DFT results

Q: What does r2SCAN give for Ni21SnB20 (Pm-3m)?
A: The 3d-projected local density of states at the Fermi level per eV per nickel atom is 0.72, the 5s-projected local density of states at the Fermi level per eV per tin atom is 0.35, the 5p-projected local density of states at the Fermi level per eV per tin atom is 0.026 and the 2p-projected local density of states at the Fermi level per eV per boron atom is 0.21.

Task: estimate the r2SCAN result for cubic GaV4S8 (#216).
Answer: 4s-projected local density of states at the Fermi level per eV per gallium atom 0.007, 4p-projected local density of states at the Fermi level per eV per gallium atom 0.014, 3d-projected local density of states at the Fermi level per eV per vanadium atom 0.54 and 3p-projected local density of states at the Fermi level per eV per sulfur atom 0.048

Task: estimate the r2SCAN result for monoclinic Ta3Rh7 (#12).
Answer: 5d-projected local density of states at the Fermi level per eV per tantalum atom 0.39 and 4d-projected local density of states at the Fermi level per eV per rhodium atom 0.68

Task: estimate the r2SCAN result for tetragonal V2Ru5GaB2 (#127).
Answer: 3d-projected local density of states at the Fermi level per eV per vanadium atom 0.62, 4d-projected local density of states at the Fermi level per eV per ruthenium atom 0.56, 4s-projected local density of states at the Fermi level per eV per gallium atom 0.007, 4p-projected local density of states at the Fermi level per eV per gallium atom 0.090 and 2p-projected local density of states at the Fermi level per eV per boron atom 0.064

Q: What does r2SCAN give for cubic YScMgIn (#216)?
A: The 4d-projected local density of states at the Fermi level per eV per yttrium atom is 0.98, the 3d-projected local density of states at the Fermi level per eV per scandium atom is 1.24, the 5s-projected local density of states at the Fermi level per eV per indium atom is 0.004 and the 5p-projected local density of states at the Fermi level per eV per indium atom is 0.077.

Task: estimate the r2SCAN result for BaMg7Ag5 (Imm2).
Answer: 5d-projected local density of states at the Fermi level per eV per barium atom 1.53 and 4d-projected local density of states at the Fermi level per eV per silver atom 0.041

Q: What does r2SCAN give for tetragonal Pd3Ga (#140)?
A: The 4d-projected local density of states at the Fermi level per eV per palladium atom is 0.43, the 4s-projected local density of states at the Fermi level per eV per gallium atom is 0.14 and the 4p-projected local density of states at the Fermi level per eV per gallium atom is 0.25.

Task: estimate the r2SCAN result for tetragonal PrNi2Sb2 (#129).
Answer: 5d-projected local density of states at the Fermi level per eV per praseodymium atom 0.44, 3d-projected local density of states at the Fermi level per eV per nickel atom 0.47, 5s-projected local density of states at the Fermi level per eV per antimony atom 0.033 and 5p-projected local density of states at the Fermi level per eV per antimony atom 0.25

Task: estimate the r2SCAN result for tetragonal V2Co2Pd (#127).
Answer: 3d-projected local density of states at the Fermi level per eV per vanadium atom 0.91, 3d-projected local density of states at the Fermi level per eV per cobalt atom 0.45 and 4d-projected local density of states at the Fermi level per eV per palladium atom 0.31

Task: estimate the r2SCAN result for monoclinic NiPS (#14).
Answer: 3d-projected local density of states at the Fermi level per eV per nickel atom 0.62, 3p-projected local density of states at the Fermi level per eV per phosphorus atom 0.31 and 3p-projected local density of states at the Fermi level per eV per sulfur atom 0.18

Q: What does r2SCAN give for monoclinic Sr3Au4Zn7 (#12)?
A: The 4d-projected local density of states at the Fermi level per eV per strontium atom is 0.56, the 5d-projected local density of states at the Fermi level per eV per gold atom is 0.051 and the 3d-projected local density of states at the Fermi level per eV per zinc atom is 0.005.

Q: What does r2SCAN give for In2Sn4Bi (Cmmm)?
A: The 5s-projected local density of states at the Fermi level per eV per indium atom is 0.12, the 5p-projected local density of states at the Fermi level per eV per indium atom is 0.34, the 5s-projected local density of states at the Fermi level per eV per tin atom is 0.085, the 5p-projected local density of states at the Fermi level per eV per tin atom is 0.42, the 6s-projected local density of states at the Fermi level per eV per bismuth atom is 0.031 and the 6p-projected local density of states at the Fermi level per eV per bismuth atom is 0.61.

Q: What does r2SCAN give for MoNiAu2 (P4mm)?
A: The 4d-projected local density of states at the Fermi level per eV per molybdenum atom is 1.26, the 3d-projected local density of states at the Fermi level per eV per nickel atom is 0.70 and the 5d-projected local density of states at the Fermi level per eV per gold atom is 0.16.

Task: estimate the r2SCAN result for Mg2CrH6 (Fm-3m).
Answer: 3d-projected local density of states at the Fermi level per eV per chromium atom 1.23 and 1s-projected local density of states at the Fermi level per eV per hydrogen atom 0.018

Q: What does r2SCAN give for tetragonal Zr2IrIn (#123)?
A: The 4d-projected local density of states at the Fermi level per eV per zirconium atom is 0.80, the 5d-projected local density of states at the Fermi level per eV per iridium atom is 0.26, the 5s-projected local density of states at the Fermi level per eV per indium atom is 0.017 and the 5p-projected local density of states at the Fermi level per eV per indium atom is 0.17.

Task: estimate the r2SCAN result for cubic EuO (#225).
Answer: 5d-projected local density of states at the Fermi level per eV per europium atom 0.076, 4f-projected local density of states at the Fermi level per eV per europium atom 0.80 and 2p-projected local density of states at the Fermi level per eV per oxygen atom 0.054

Q: What does r2SCAN give for tetragonal CaPd2In7 (#139)?
A: The 3d-projected local density of states at the Fermi level per eV per calcium atom is 0.34, the 4d-projected local density of states at the Fermi level per eV per palladium atom is 0.13, the 5s-projected local density of states at the Fermi level per eV per indium atom is 0.058 and the 5p-projected local density of states at the Fermi level per eV per indium atom is 0.28.

Q: What does r2SCAN give for monoclinic NiCo2IrSe8 (#10)?
A: The 3d-projected local density of states at the Fermi level per eV per nickel atom is 0.26, the 3d-projected local density of states at the Fermi level per eV per cobalt atom is 0.42, the 5d-projected local density of states at the Fermi level per eV per iridium atom is 0.18 and the 4p-projected local density of states at the Fermi level per eV per selenium atom is 0.16.

Task: estimate the r2SCAN result for orthorhombic La3Pt4In4 (#71).
Answer: 5d-projected local density of states at the Fermi level per eV per lanthanum atom 0.68, 4f-projected local density of states at the Fermi level per eV per lanthanum atom 0.086, 5d-projected local density of states at the Fermi level per eV per platinum atom 0.15, 5s-projected local density of states at the Fermi level per eV per indium atom 0.038 and 5p-projected local density of states at the Fermi level per eV per indium atom 0.42

Task: estimate the r2SCAN result for orthorhombic La6Ga2Al (#71).
Answer: 5d-projected local density of states at the Fermi level per eV per lanthanum atom 0.86, 4f-projected local density of states at the Fermi level per eV per lanthanum atom 0.082, 4s-projected local density of states at the Fermi level per eV per gallium atom 0.012, 4p-projected local density of states at the Fermi level per eV per gallium atom 0.45 and 3p-projected local density of states at the Fermi level per eV per aluminum atom 0.39

Task: estimate the r²SCAN+rVV10 result for rhombohedral Ag6TiCl12 (#148).
Answer: 4d-projected local density of states at the Fermi level per eV per silver atom 0.63, 3d-projected local density of states at the Fermi level per eV per titanium atom 0.26 and 3p-projected local density of states at the Fermi level per eV per chlorine atom 0.41

Q: What does r²SCAN+rVV10 give for La3GeBi (Cmcm)?
A: The 5d-projected local density of states at the Fermi level per eV per lanthanum atom is 0.87, the 4f-projected local density of states at the Fermi level per eV per lanthanum atom is 0.066, the 4s-projected local density of states at the Fermi level per eV per germanium atom is 0.009, the 4p-projected local density of states at the Fermi level per eV per germanium atom is 0.16, the 6s-projected local density of states at the Fermi level per eV per bismuth atom is 0.004 and the 6p-projected local density of states at the Fermi level per eV per bismuth atom is 0.072.

Q: What does r2SCAN give for hexagonal Sc3PdAl3Sn2 (#189)?
A: The 3d-projected local density of states at the Fermi level per eV per scandium atom is 0.79, the 4d-projected local density of states at the Fermi level per eV per palladium atom is 0.26, the 3p-projected local density of states at the Fermi level per eV per aluminum atom is 0.23, the 5s-projected local density of states at the Fermi level per eV per tin atom is 0.024 and the 5p-projected local density of states at the Fermi level per eV per tin atom is 0.17.

Task: estimate the r2SCAN result for rhombohedral Sc2SnN (#166).
Answer: 3d-projected local density of states at the Fermi level per eV per scandium atom 0.43, 5s-projected local density of states at the Fermi level per eV per tin atom 0.017, 5p-projected local density of states at the Fermi level per eV per tin atom 0.13 and 2p-projected local density of states at the Fermi level per eV per nitrogen atom 0.024

Q: What does r2SCAN give for monoclinic Cu6Zn3Ga (#11)?
A: The 3d-projected local density of states at the Fermi level per eV per copper atom is 0.082, the 3d-projected local density of states at the Fermi level per eV per zinc atom is 0.007, the 4s-projected local density of states at the Fermi level per eV per gallium atom is 0.090 and the 4p-projected local density of states at the Fermi level per eV per gallium atom is 0.39.

Task: estimate the r2SCAN result for cubic MgZr3N (#221).
Answer: 4d-projected local density of states at the Fermi level per eV per zirconium atom 0.68 and 2p-projected local density of states at the Fermi level per eV per nitrogen atom 0.058

Q: What does r2SCAN give for tetragonal YCoAl5 (#123)?
A: The 4d-projected local density of states at the Fermi level per eV per yttrium atom is 0.38, the 3d-projected local density of states at the Fermi level per eV per cobalt atom is 0.47 and the 3p-projected local density of states at the Fermi level per eV per aluminum atom is 0.16.

Task: estimate the r2SCAN result for cubic Sr3Co4Si4 (#217).
Answer: 4d-projected local density of states at the Fermi level per eV per strontium atom 0.36, 3d-projected local density of states at the Fermi level per eV per cobalt atom 0.73 and 3p-projected local density of states at the Fermi level per eV per silicon atom 0.34

Task: estimate the r²SCAN+rVV10 result for rhombohedral Tl3U3ZrS8 (#166).
Answer: 6s-projected local density of states at the Fermi level per eV per thallium atom 0.001, 6p-projected local density of states at the Fermi level per eV per thallium atom 0.016, 6d-projected local density of states at the Fermi level per eV per uranium atom 0.12, 5f-projected local density of states at the Fermi level per eV per uranium atom 0.54, 4d-projected local density of states at the Fermi level per eV per zirconium atom 0.27 and 3p-projected local density of states at the Fermi level per eV per sulfur atom 0.037

Q: What does r2SCAN give for trigonal Ac3Ga6O14 (#150)?
A: The 4s-projected local density of states at the Fermi level per eV per gallium atom is 0.001, the 4p-projected local density of states at the Fermi level per eV per gallium atom is 0.006, the 6d-projected local density of states at the Fermi level per eV per actinium atom is 0.043, the 5f-projected local density of states at the Fermi level per eV per actinium atom is 0.042 and the 2p-projected local density of states at the Fermi level per eV per oxygen atom is 0.69.

Task: estimate the r2SCAN result for tetragonal HfRh3Al2 (#123).
Answer: 5d-projected local density of states at the Fermi level per eV per hafnium atom 0.63, 4d-projected local density of states at the Fermi level per eV per rhodium atom 0.28 and 3p-projected local density of states at the Fermi level per eV per aluminum atom 0.14

Q: What does r2SCAN give for SrRh2Al10 (Cmcm)?
A: The 4d-projected local density of states at the Fermi level per eV per strontium atom is 0.16, the 4d-projected local density of states at the Fermi level per eV per rhodium atom is 0.15 and the 3p-projected local density of states at the Fermi level per eV per aluminum atom is 0.11.